Simulation summary

Q: What does DFT (LDA) give for the (010) surface of Fe3Co [Cmmm] (8.1 Å film)?
A: The electronic DOS in a window of about ±0.2 eV centered on the Fermi energy is 1.083 states/eV per atom, the spin polarization P close to the Fermi level is -40.92 % and the maximum local spin moment is 2.659 μ_B.

Task: estimate the DFT-r2SCAN result for the (11-20) face of millerite (NiS) [R3m, no. 160] (14.1 Å thick layer).
Answer: electronic DOS in a window of about ±0.2 eV centered on the Fermi energy 0.333 states/eV per atom